formula & space group & system & theory & remark & CBM effective mass [m0] & measured \\
\hline
ScPb$_2$TaO$_6$ & No. 25 & under uniaxial strain of +1% in the [001] direction & r2SCAN & - & 0.35 & - \\
HgZnGa$_4$S$_8$ & No. 5 & at p = 3 GPa & PBE & - & 0.20 & - \\
β-GaSe & - & at p = 1 GPa & LDA & - & 0.32 & GaSe (hexagonal, P63/mmc) at ambient pressure: electron mass = 1.6 m_e (along c) \\
HfSiO$_4$ & No. 3 & - & RPBE & doubtful & 1.88 & - \\
Al3PAsSb & Imm2 & - & r²SCAN+rVV10 & doubtful & 0.33 & - \\
Y$_3$Au$_3$Sb$_4$ & No. 220 & (001)-plane biaxial strain: +2.4% & r2SCAN & - & 0.27 & - \\
MgHgTe2 & P3m1 & - & PBEsol & doubtful: the gap is so narrow that the bands may be inverted & 0.04 & - \\
HgClI & No. 115 & shear strain of +4.5% between the [100] and [001] directions & PBEsol+D3 & - & 0.21 & - \\
KCuO & No. 139 & - & PBEsol & - & 0.51 & - \\
RbBiSe2 & R-3m & - & PBE+D3(BJ) & - & 0.18 & - \\
ScNbO$_4$ & No. 65 & shear strain of +3.6% between the [100] and [001] directions & AM05 & - & 0.82 & - \\
CdZnTe$_2$ & No. 160 & +2% uniaxial deformation along [11-20], cell otherwise fixed & GLLB-SC & - & 0.08 & - \\